DFT results

Formula  Space group  Case  Functional  Result
Mg5AgGa2  I4/mcm, tetragonal  -  DFT-r2SCAN  density ρ 3.87 g/cc; decomposition energy (negative if stable) 43 meV/atom; cohesive energy per atom 2.26 eV/atom; DOS at the Fermi level 0.37 per eV per atom
ZnNiAl4O8  R3m, rhombohedral  -  DFT-r2SCAN  density ρ 4.56 g/cc; decomposition energy (negative if stable) 33 meV/atom; cohesive energy per atom 5.85 eV/atom
monoclinic InGaO3  C2/m, monoclinic  -  DFT-r2SCAN  density ρ 6.26 g/cc; decomposition energy (negative if stable) -1 meV/atom; cohesive energy per atom 4.72 eV/atom
DyMg2In3  Cmmm, orthorhombic  -  DFT-r2SCAN  density ρ 6.58 g/cc; decomposition energy (negative if stable) 15 meV/atom; DOS at the Fermi level 0.37 per eV per atom
NiIn18Mo2O36  P1  -  r2SCANh  density ρ 6.97 g/cc; decomposition energy (negative if stable) 84 meV/atom
In5As3Se3  Cm  -  DFT-r2SCAN  density ρ 5.34 g/cc; decomposition energy (negative if stable) 4 meV/atom; cohesive energy per atom 3.09 eV/atom
Zn2SnGeN4  Pmn21, orthorhombic  -  DFT-r2SCAN  density ρ 6.34 g/cc; decomposition energy (negative if stable) 11 meV/atom; cohesive energy per atom 3.83 eV/atom
Ti2Zn3  P4/m, tetragonal  -  DFT-r2SCAN  density ρ 6.41 g/cc; decomposition energy (negative if stable) 66 meV/atom; cohesive energy per atom 2.97 eV/atom; DOS at the Fermi level 0.54 per eV per atom
Ti2V2C3  C2/m, monoclinic  -  DFT-r2SCAN  density ρ 5.14 g/cc; cohesive energy per atom 6.75 eV/atom; DOS at the Fermi level 0.38 per eV per atom
BeThN  Cmcm, orthorhombic  -  DFT-r2SCAN  density ρ 9.33 g/cc; decomposition energy (negative if stable) 23 meV/atom; cohesive energy per atom 6.01 eV/atom; DOS at the Fermi level 0.34 per eV per atom
K3Ca2F7  I4/mmm  -  r2SCAN+rVV10  density ρ 2.60 g/cc; decomposition energy (negative if stable) 42 meV/atom; cohesive energy per atom 4.70 eV/atom
Ag8Se  I4/mmm, tetragonal  -  DFT-r2SCAN  density ρ 9.76 g/cc; decomposition energy (negative if stable) 40 meV/atom; cohesive energy per atom 2.84 eV/atom; DOS at the Fermi level 0.22 per eV per atom
Hf2Ti3C4  C2/m, monoclinic  -  DFT-r2SCAN  density ρ 8.17 g/cc; decomposition energy (negative if stable) 23 meV/atom; cohesive energy per atom 7.34 eV/atom; DOS at the Fermi level 0.33 per eV per atom
Rh5AgZn6  Immm, orthorhombic  -  DFT-r2SCAN  density ρ 10.35 g/cc; decomposition energy (negative if stable) -4 meV/atom; cohesive energy per atom 3.66 eV/atom; DOS at the Fermi level 0.38 per eV per atom
Ta12Al3BC8  P-62m, hexagonal  NSP calculation  DFT-r2SCAN  density ρ 12.72 g/cc; cohesive energy per atom 7.89 eV/atom; DOS at the Fermi level 0.271 per eV per atom
Ni7RuO16  P-3m1  -  r2SCAN+U+rVV10  density ρ 5.38 g/cc; decomposition energy (negative if stable) 195 meV/atom; DOS at the Fermi level 0.09 per eV per atom